compound; case; theory; remark; 0/-1 trap level above the valence band edge of amorphous La2O3 [eV]
an O vacancy with added 2 F near the interface of amorphous La2O3 on amorphous SiO2; 0.5 Å into the amorphous La2O3 from interface 1; HISS; "one site in one model; a metastable level in HSE06; the glass itself may hold the carrier; the same calculation in HSE06 missed its lab check"; 5.31